At the r2SCAN level, tetragonal BiThSb in No. 129 shows a net moment of 0.0 μB/atom. At the r2SCAN level, Y3Ag3Sb4 in I-43d shows an energy of formation of -0.7 eV/atom. At the r²SCAN, for the best-conducting or the mean polarisation level, hexagonal Tl$_6$SrBa in No. 187 shows an energy of the lowest plasmon for the best-conducting or the mean polarisation of 9.56 eV. According to r2SCAN, orthorhombic YO$_4$I in No. 29 has an electronic permittivity of 4.23, a lowest optical vibration at Γ of 55 cm⁻¹, a highest vibration at Γ, with the longitudinal shift of 801 cm⁻¹, a mean frequency of the polar vibrations of 113 cm⁻¹ and an ions' part of the static permittivity of 9.0. According to HSE06+D3, triclinic HfSeS$_2$ in No. 2 has a calculated least direct gap of 1.45 eV, a calculated band gap with spin-orbit coupling of 1.27 eV, a density of 6.55 g/cm³ and an energy above competing phases of 3 meV/atom. At the r2SCAN level, Cr4TaN5 in P-6m2 shows a volume of 9 Å³/atom. According to r2SCAN, tetragonal PdLi$_2$H$_4$ in No. 139 has an energy of formation of -0.3 eV/atom. At the DD-r²SCANH with spin-orbit coupling level, tetragonal NbRhO$_4$ in No. 109 shows an excess of the least direct gap over the band gap by DD-r2SCANH of 0.02 eV.